Computed values

## β-Si3N4(0001) with 6.0 OH and 6.0 NH per nm², surface Si atom (bonded to O and 2 N, and to O of the adsorbate; 1.1 Å below the adsorbate-free surface's top heavy atom) beside adsorbed atomic O, coverage 0.67 per nm²
r2SCAN+rVV10 results
remark: the surface is metastable, as it has a lower form; a bond of the surface opens
bond length Si-O: 1.66 Å
shortest bond length Si-N: 1.72 Å
longest bond length Si-N: 1.74 Å
bond length Si-O (to the adsorbate): 1.66 Å

## Si0.5Ge0.5(100), with OH on each dimer's Si and H on its Ge, on alternate sides of the row, surface Si atom (bonded to O, Si and Ge, and to O of the adsorbate; 1.3 Å below the adsorbate-free surface's top heavy atom) beside reacted N2O (split into N2 (with no bond to the surface) and O (on Si)), coverage 0.82 per nm²
r2SCAN+rVV10 results
remark: one random arrangement of the alloy; other products may be lower
bond length Si-O: 1.64 Å
bond length Si-Si: 2.35 Å
bond length Si-Ge: 2.45 Å
bond length Si-O (to the adsorbate): 1.63 Å